Calculated properties

TaAs2 [C2/m, monoclinic] was studied in r2SCAN, where its volume equals 18 Å³/atom.

A sheet of GeSb2Te4 [R3m] (1 layer) was studied in LDA, where its cleavage energy equals 0.3 J/m2.

Within PBE+D3(BJ), a neutral S-on-W antisite in WTaS3Se [P3m1, trigonal] (24-atom simulation cell) is found to have a density of states within about 0.4 eV of the Fermi level of 0.513 states/eV per atom.

Within PBE, delta-Al3Ni2 is found to have a density of states within about 0.4 eV of the Fermi level of 0.284 states/eV per atom.

Within PBEsol, KLaZrSnO6 [I4/mmm, tetragonal] (remark: doubtful: it includes the strain energy of another functional's geometry) is found to have an energy of mixing from KLaSn2O6 and KLaZr2O6 in the P4/mmm structure of -19.47 meV/atom.

Within PW91, the (111) surface of NbIr3 [Pm-3m] (4.5 Å film) is found to have a work function of 4.5 eV.

Within PBE0@PBE, the (010) surface of MgSn2O3 [P21/m] (6.0 Å film) is found to have an ionization energy of 5.4 eV.

PbS (11-20) [P6_3mc, hexagonal] (8.2 Å thick film) was studied in PBE (remark: doubtful: it includes the strain energy of another functional's geometry), where its surface energy equals 0.3 J/m2.